Calculations on KTaF6 (Fm-3m) with r²SCAN yield a calculated density of 2.94 g/cm3, an energy above the convex hull of competing phases of 13 meV per atom and a cohesive energy per atom of 5.26 eV/atom.